DFT results

CaLaCuAg (F-43m, cubic) / DFT-r2SCAN / absorption of a small sphere in water (400 to 700 nm): 28 μm²/μm³ / absorption of a small sphere in water (700 to 1350 nm): 10 μm²/μm³